First-principles data

- splitting of a free VOBr molecule into neutral VBr and O fragments: r²SCAN-D4//ωB97X-D3(BJ) (remark: not checked against measurements) bond dissociation energy at 0 K 6.46 eV
- splitting of a free CF3CN molecule into neutral CF3C and N fragments, parent molecule: trifluoroacetonitrile: ωB97M-V//ωB97X-D3(BJ) (remark: not checked against measurements) bond dissociation energy at 0 K 9.23 eV
- gas-phase dissociation MgCpH → MgH + Cp: B2GP-PLYP-D3(BJ)//ωB97X-D3(BJ) (remark: not checked against measurements) bond dissociation energy at 0 K 3.69 eV
- splitting of a free RhHCl molecule into neutral RhCl and H fragments: B2GP-PLYP-D3(BJ)//ωB97X-D3(BJ) (remark: not checked against measurements) bond dissociation energy at 0 K 2.45 eV
- gas-phase dissociation InMe2(NEtMe) → InMe(NEtMe) + CH3: PBE0-D3(BJ)//ωB97X-D3(BJ) (remark: not checked against measurements) bond dissociation energy at 0 K 2.61 eV
- the gas-phase dissociation GaI → Ga + I: CCSD(T)//ωB97X-D3(BJ) (remark: not checked against measurements) bond dissociation energy at 0 K 3.37 eV
- gas-phase dissociation ZrCl(NMe2)2 → ZrCl(NMe2) + NMe2: PBE0-D3(BJ)//ωB97X-D3(BJ) (remark: not checked against measurements; a ground state's spin is unsure) bond dissociation energy at 0 K 3.91 eV
- the gas-phase dissociation WF3 → WF2 + F: B2GP-PLYP-D3(BJ)//ωB97X-D3(BJ) (remark: not checked against measurements; a ground state's spin is unsure) bond dissociation energy at 0 K 5.22 eV
- splitting of a free GaHCl molecule into neutral GaCl and H fragments: CCSD(T)//ωB97X-D3(BJ) (remark: not checked against measurements) bond dissociation energy at 0 K 0.93 eV
- splitting of a free InH2(NH3) molecule into neutral InH(NH3) and H fragments: B2GP-PLYP-D3(BJ)//ωB97X-D3(BJ) (remark: not checked against measurements) bond dissociation energy at 0 K 1.52 eV
- splitting of a free MnO3Cl molecule into neutral MnO3 and Cl fragments: PBE0-D3(BJ)//ωB97X-D3(BJ) (remark: not checked against measurements; the double hybrid and the other functionals disagree) bond dissociation energy at 0 K 2.30 eV
- gas-phase dissociation SnMe3(NHtBu) → SnMe3 + NHtBu: r²SCAN-D4//ωB97X-D3(BJ) (remark: not checked against measurements) bond dissociation energy at 0 K 2.78 eV
- gas-phase dissociation GeEt → Ge + C2H5: r²SCAN-D4//ωB97X-D3(BJ) (remark: not checked against measurements; an atom's spin-orbit lowering may be too small) bond dissociation energy at 0 K 2.30 eV
- splitting of a free TaClBr molecule into neutral TaCl and Br fragments: CCSD(T)//ωB97X-D3(BJ) (remark: not checked against measurements; includes a large, rough spin-orbit shift; a ground state's spin is unsure) bond dissociation energy at 0 K 4.33 eV
- gas-phase dissociation RhMeCl → RhCl + CH3: B2GP-PLYP-D3(BJ)//ωB97X-D3(BJ) (remark: not checked against measurements) bond dissociation energy at 0 K 2.14 eV
- the gas-phase dissociation In(dmp) → In + dmp, dmp: 3-dimethylaminopropyl: r²SCAN-D4//ωB97X-D3(BJ) (remark: not checked against measurements) bond dissociation energy at 0 K 2.31 eV
- gas-phase dissociation InMe3(NHMe2) → InMe2(NHMe2) + CH3: ωB97M-V//ωB97X-D3(BJ) (remark: not checked against measurements) bond dissociation energy at 0 K 2.88 eV
- the gas-phase dissociation SiHCl3 → SiCl3 + H: CCSD(T)//ωB97X-D3(BJ) (remark: not checked against measurements) bond dissociation energy at 0 K 3.94 eV
- splitting of a free SnH3I molecule into neutral SnH2I and H fragments: ωB97M-V//ωB97X-D3(BJ) (remark: not checked against measurements) bond dissociation energy at 0 K 3.09 eV
- gas-phase dissociation AlCl(OiPr) → Al(OiPr) + Cl: B2GP-PLYP-D3(BJ)//ωB97X-D3(BJ) (remark: not checked against measurements) bond dissociation energy at 0 K 2.97 eV
- the gas-phase dissociation AlF(OH)2 → Al(OH)2 + F: CCSD(T)//ωB97X-D3(BJ) (remark: not checked against measurements) bond dissociation energy at 0 K 6.80 eV
- gas-phase dissociation TiCp(NH2)2 → Ti(NH2)2 + Cp: B2GP-PLYP-D3(BJ)//ωB97X-D3(BJ) (remark: not checked against measurements) bond dissociation energy at 0 K 4.35 eV
- the gas-phase dissociation HNMe2 → NHMe + CH3, parent molecule: dimethylamine: r²SCAN-D4//ωB97X-D3(BJ) (remark: not checked against measurements) bond dissociation energy at 0 K 3.05 eV
- gas-phase dissociation GaMe2Cl → GaMe2 + Cl: r²SCAN-D4//ωB97X-D3(BJ) (remark: not checked against measurements) bond dissociation energy at 0 K 4.69 eV